DFT results

Crystal; System; Functional; Remark; Average defect scattering rate of 0.5 THz phonons from mass contrast alone [ns⁻¹]; Average defect scattering rate of 1 THz phonons from mass contrast alone [ns⁻¹]; Average defect scattering rate of 1.5 THz phonons from mass contrast alone [ns⁻¹]; Average defect scattering rate of 2 THz phonons from mass contrast alone [ns⁻¹]; Average defect scattering rate of 3 THz phonons from mass contrast alone [ns⁻¹]
zinc-blende gallium phosphide; Mg substitutional on Ga, defects of charge -1 at 1 × 10²⁰ cm⁻³, no scattering by free electrons or holes; r²SCAN + T-matrix and Boltzmann transport; this method missed its lab check on dopants that give free carriers; 0.0038; 0.064; 0.35; 1.3; 12